DFT (PBEsol) run on Si31Cl in R3m finished: calculated gap between filled and empty levels = 0.000 eV
rVV10 run on Ti₂VSn₂S₁₀ in No. 12, 2D sheet, 2 layers finished: work function = 6.13 eV
r2SCAN+D3(BJ) run on TeP₂O₆F₂ in No. 147, 2D sheet, 2 layers finished: cleavage energy = 0.20 J/m2
DFT (r2SCAN) run on Ga₃N₂P(11-20) surface in No. 156, 10.2 Å film finished: electron affinity = 4.33 eV
DFT (r2SCAN) run on Ti₄SnBiN₂(11-20) surface in No. 187, 4.8 Å film finished: surface energy = 1.35 J/m2
MACE-MPA-0 (machine-learned potential) run on Sc₆As₅Se in No. 12 finished: formation energy = -1.45 eV/atom
DFT (PBEsol) run on ScNi₅Ga₇ in No. 5, neutral missing Ni atom (next to 6 Ga and 4 Ni), 26-atom cell (remark: doubtful: the average over energy may be far from the value at the Fermi level itself, and can even change the other way) finished: density of states within about 0.4 eV of the Fermi level = 0.518 states/eV per atom
HISS run on Hf2ZrRu3Ge2Si in Amm2 finished: calculated band gap = 0.00 eV
PBEsol+DMFT run on NbMnCoGa(110) surface in No. 216, 6.2 Å film finished: calculated band gap = 0.00 eV
DFT (LDA) run on Sr4Zn2AlSi5 in P-6m2, Ga substituting for Zn, 1 in 6 (remark: doubtful: it includes the strain energy of another functional's geometry) finished: substitution energy = -0.64 eV
DFT (r2SCAN) run on hexagonal zinc telluride in No. 186, Fe substitutional on Zn, 25% Fe finished: net spin moment of the cell = 4 μB, largest spin moment on one atom = 3.502 μB
DFT (r2SCAN) run on alpha-lithium oxide, H substitutional on O, 1 in 16 finished: lattice constant a = 4.606 Å, mean distance from the doped site to its 8 nearest neighbours = 2.105 Å
DFT (LDA) run on Sr₂Ni₃(100) surface in No. 71, 6.3 Å film finished: work function = 2.95 eV
hybrid DFT (HSE06) run on BeAg2SnS4 in I-42m, (100) surface, 13.1 Å film finished: mean distance to the nearest neighbour = 2.282 Å, distance between the film's outermost nuclei = 12.85 Å, shortest distance between two atoms = 2.134 Å
DFT (r2SCAN) run on Sr₄TaTi₃O₁₂ in No. 229, neutral Ti-on-Sr antisite defect, 40-atom cell finished: mean outward shift of the defect site's first shell of neighbours = -0.043 Å, largest shift of a host atom = 0.075 Å
AM05 run on La₃Ru in No. 62, Fe substitutional on Ru, 1 in 8 (remark: doubtful: it includes the strain energy of another functional's geometry) finished: substitution energy = 1.09 eV